- monoclinic Al₂In₃N₈Y₃ (Cm): DFT (LDA) mean nearest-neighbour (NN) distance of aluminum for a coordination number of 6 2.164 angstrom
- monoclinic AlGa₂Li₃O₆ (C2/m): DFT-PBE mean nearest-neighbour (NN) distance of aluminum for a coordination number of 6 1.946 angstrom, mean nearest-neighbour (NN) distance of gallium for a coordination number of 6 2.017 angstrom
- monoclinic Al₃Ca₄Li₅ (P2/m): DFT-PBEsol mean nearest-neighbour (NN) distance of aluminum for a coordination number of 6 2.911 angstrom, mean nearest-neighbour (NN) distance of lithium for a coordination number of 6 2.908 angstrom
- Sc4In4AlGaN10 (Pm): DFT-PBEsol mean nearest-neighbour (NN) distance of aluminum for a coordination number of 6 2.143 angstrom, mean nearest-neighbour (NN) distance of gallium for a coordination number of 6 2.182 angstrom
- orthorhombic Al₂As₂In₂PSb (Cmmm): DFT (r2SCAN) mean nearest-neighbour (NN) distance of aluminum for a coordination number of 6 2.783 angstrom
- orthorhombic Al₂In₃N₈ScY₂ (Cmm2): DFT-PBE mean nearest-neighbour (NN) distance of aluminum for a coordination number of 6 2.214 angstrom
- Sc2AlGaN4 (Cm): DFT-PBE mean nearest-neighbour (NN) distance of aluminum for a coordination number of 6 2.121 angstrom, mean nearest-neighbour (NN) distance of gallium for a coordination number of 6 2.193 angstrom
- monoclinic AlN₃Sc₂ (P2₁/m): DFT-PBEsol mean nearest-neighbour (NN) distance of aluminum for a coordination number of 6 2.113 angstrom
- orthorhombic AlInN₅Sc₃ (Imm2): DFT-PBEsol mean nearest-neighbour (NN) distance of aluminum for a coordination number of 6 2.157 angstrom
- monoclinic Al₂N₇Sc₄Y (Cm): DFT-PBEsol mean nearest-neighbour (NN) distance of aluminum for a coordination number of 6 2.161 angstrom
- Li2AlInW4O16 (C2): DFT-PBE mean nearest-neighbour (NN) distance of aluminum for a coordination number of 6 1.976 angstrom, mean nearest-neighbour (NN) distance of indium for a coordination number of 6 2.148 angstrom
- ZnAlCrS4 (Imma): DFT-PBE mean nearest-neighbour (NN) distance of aluminum for a coordination number of 6 2.420 angstrom
- monoclinic ordered Sc₀.₅Al₀.₅N (C2): DFT-PBE mean nearest-neighbour (NN) distance of aluminum for a coordination number of 6 2.120 angstrom
- monoclinic ordered Sc₀.₆Al₀.₄N (C2/m): DFT-PBEsol mean nearest-neighbour (NN) distance of aluminum for a coordination number of 6 2.111 angstrom
- Y2ScAl5N8 (P1): DFT-PBEsol mean nearest-neighbour (NN) distance of aluminum for a coordination number of 6 2.147 angstrom
- monoclinic Al₃GaIn₂N₈Sc₂ (C2/m): DFT-PBEsol mean nearest-neighbour (NN) distance of aluminum for a coordination number of 6 2.087 angstrom, mean nearest-neighbour (NN) distance of gallium for a coordination number of 6 2.141 angstrom